Calculated properties

Mo vacancy–H adatom complex in freestanding monolayer 2H-MoS2 by HSE06 (remark: not checked against measurements) -> formation energy when neutral (from H2 gas and bcc Mo) 7.31 eV